Simulation summary

FrZnBi (P-6m2) / DFT-PBEsol / ΔE$_{f}$ -0.22 eV atom⁻¹
ordered CdSn$_{0.5}$Si$_{0.5}$P$_{2}$ (#40) / PET-MAD-S 1.6 (machine-learned potential) / ΔE$_{f}$ -0.19 eV atom⁻¹
Sr$_{2}$Mg$_{2}$Zn$_{3}$AuGa$_{4}$ (#8) / DFT (r2SCAN) / ΔE$_{f}$ -0.42 eV atom⁻¹
Rh-Ni-Cu compound RhNiCu$_{2}$ (#166) / hybrid DFT (HSE06) (remark: doubtful: it includes the strain energy of another functional's geometry) / ΔE$_{f}$ 0.01 eV atom⁻¹
cesium indium bismuth hydride (CsInBiH) (#156) / hybrid DFT (HSE06) / ΔE$_{f}$ -0.30 eV atom⁻¹
Ir-Fe compound IrFe$_{8}$ (#139) / DFT (r2SCAN) (remark: doubtful: it relaxed to a cell whose proportions differ from the given one's by over 8%) / ΔE$_{f}$ 0.02 eV atom⁻¹
barium scandium copper selenide (BaScCuSe$_{3}$) (#11) / DFT (r2SCAN) / ΔE$_{f}$ -1.72 eV atom⁻¹
Ca2LaYGa4Ge4 (C2/m) / r²SCAN+SOC (remark: doubtful: it includes the strain energy of another functional's geometry) / ΔE$_{f}$ -0.67 eV atom⁻¹